DFT results

bare (-111) surface of monoclinic HfO2, C atom (bonded to 3 H and Al, and to Hf of the surface) of intact adsorbed AlMe2(OiPr), coverage = 0.76/nm2 by r2SCAN+rVV10 => smallest bond length d(C–H) 1.09 Å, longest C–H bond 1.10 Å, bonded C–Al distance 2.02 Å, distance from adsorbate C to the bonded surface Hf atom 2.83 Å, vertical distance above the highest heavy atom of the adsorbate-free surface 1.9 Å
AlN, defect pair of a Zr-for-Al substitution and a B-for-Al substitution, charge -1, spin 1, about Cs symmetry, nucleus: B with 3 N at 1.45 to 1.54 Å, part of the defect, 2.98 Å from the atom with the most spin by r2SCAN on HSE06 geometries (remark: sensitive to the k-mesh) => ¹¹B nuclear quadrupole coupling eQV_zz/h 3.52 MHz, net unpaired spin inside the atomic Voronoi polyhedron 0.023 electrons
the reaction NiCl2* → NiCl* + Cl* on Al/Ni-terminated NiAl(110) precovered with 12.8 Al per nm², 0.94 nm² cell by RPBE//rev-vdW-DF2 (remark: this method puts whole depositions too far uphill; it may split as it lands; the surface itself rearranges) => ΔE_rxn (species adsorbed separately) -0.05 eV
amorphous In-Zn mixed oxide with a molar In-to-Zn ratio of 1:3, O atom (bonded to 1 In and 3 Zn; 3.47 Å from the defect) at an O vacancy (charge 0; the missing O was bonded to 4 Zn; nearest metals Zn at 1.6 Å, Zn at 1.8 Å, Zn at 1.9 Å, Zn at 2.1 Å and Zn at 3.5 Å) by r2SCAN meta-GGA (remark: not checked against measurements; a learned potential made the glass; with the core hole its sign may differ) => initial-state O 1s core-level binding energy shift relative to the O average in the defect-free film -0.11 eV, initial-state contribution to the O 1s binding energy shift, referenced to the same atom with no defect present -0.05 eV
the reaction SiH2Cl2* → SiH2Cl* + Cl* on Ni/Si-terminated NiSi(111) precovered with 8.6 CO per nm², 1.16 nm² cell by rev-vdW-DF2 (remark: this method missed its lab check on clean surfaces' barriers; the surface itself rearranges; the layer rearranges into a higher form than its reference, and a lower one may exist; the barrier may be too high, as the path starts above the reactants' lowest state) => E_a of the reverse step, with the products adsorbed apart as the reference 3.23 eV
the aqueous cleavage of the Sn-O bond of Sn(OH)3-OSn(OH)3 (a cluster model of SnO2) by NH2OH (by its O), 3 further explicit waters, etchant at 1 mol/L, a path on which the metal first binds the new group by ωB97M-V/SMD//B3LYP-D4 (remark: this method missed its lab check; the change with temperature is unreliable; the metal has fewer neighbors than in many solids, so may react far more easily than its film; the metal may hold too few waters; ωB97M-V's barriers on metals are below measured ones; forms with a further bridge, which can be much lower, were left out) => ΔG‡ at 80 °C (maximum rise in G from the reactants or any prior minimum) 41.8 kJ mol⁻¹, log10 of the per-bond transition state theory rate in s⁻¹ at 80 °C in 1 M etchant 6.7
alpha-quartz SiO2 in P3221, Sn on Si's site next to interstitial Na, charge 0, spin 1/2, about C1 symmetry, nucleus: O with 1 Si at 1.59 Å, 1 Sn at 2.03 Å and 1 Na at 2.34 Å, 2.03 Å from the atom with the most spin by r2SCAN on HSE06 geometries (remark: in a test radical the isotropic part was over 25% off the all-electron value) => ¹⁷O Fermi contact term -13.0 MHz, A_dip(¹⁷O) (A∥ = A_iso + 2A_dip) -3.59 MHz
Si2H6 adsorbed on Si-terminated C54-TiSi2(111) precovered with 10.3 CH3 per nm², 1.36 nm² cell by rev-vdW-DF2 (remark: this method missed its lab check on clean surfaces; the surface itself rearranges; the layer rearranges into a lower form than its reference; an adsorbed state may be short-lived; the layer has a lower arrangement that the search missed; may include a further rebuilding of the surface; it binds differently on the clean surface) => change in E_ads with respect to the pristine surface (positive = less strongly bound) 0.27 eV
low-density amorphous InGaZnO4 (5.53 g/cm³), metal with a share of the trapped electrons at an O vacancy holding one H (charge -1; with two electrons trapped on metals) by LAK ΔSCF on r2SCAN geometries (remark: not checked against measurements; a learned potential made the glass; without the cell's charged background, about 0.2 eV higher per unit of positive charge; some sites may ionize in a larger cell; some sites include a lasting rearrangement of the glass; most sites are probably less stable than at charge +1) => Ga 2p XPS binding-energy shift from the element's average in the defect-free film (mean over 5 Ga-occupied sites) -0.82 eV, minimum Ga 2p core-level binding-energy shift over 5 Ga sites (relative to the Ga mean in the defect-free film) -1.25 eV, E_b(Ga 2p, highest of 5 Ga sites) − E_b(Ga 2p, defect-free film mean) -0.38 eV
antiparallel bilayer of H-WTe2 on ZrS2 in AbC AcA stacking, stacking notation starts at the bottom, capitals mark anions, common in-plane lattice imposed on the layers by rev-vdW-DF2 (remark: not checked against measurements; rough, as the gap is nearly or fully closed) => valence band maximum with respect to the top-surface vacuum level -4.980 eV, CBM vs. vacuum (top surface) -5.060 eV
PtSSe(S-Pt-Se)/GaS in AbbA CaB stacking, PtSSe on top and its atoms listed from the bottom, stacking notation starts at the bottom, capitals mark anions, common in-plane lattice imposed on the layers by rev-vdW-DF2 (remark: not checked against measurements; sensitive to the choice of valence shells) => total energy with respect to AbbA BcA stacking 4.62 meV per unit cell, interlayer distance between facing atomic planes 2.968 Å
a Ga dangling bond (backed by three As) with added H near the interface of Al2O3 on In0.5Ga0.5As(110), 1.1 Å into the In0.5Ga0.5As from interface 1, the upper (110) face of In0.5Ga0.5As against Al2O3 by HSE06 hybrid DFT (remark: one site in one model; shallow levels aren't counted; a lower structure may be missing) => stable charge state across the In0.5Ga0.5As band gap 0.00 e